According to scalar-relativistic r2SCAN, an isolated neutral Ne–Zn atom pair (lowest electronic state found) has a highest occupied orbital energy (0.45 Å apart) of -3.81 eV, a highest occupied orbital energy (0.5 Å apart) of -3.51 eV, a highest occupied orbital energy (0.6 Å apart) of -3.54 eV, a highest occupied orbital energy (0.7 Å apart) of -3.25 eV, a highest occupied orbital energy (0.8 Å apart) of -2.94 eV and a highest occupied orbital energy (0.9 Å apart) of -3.14 eV.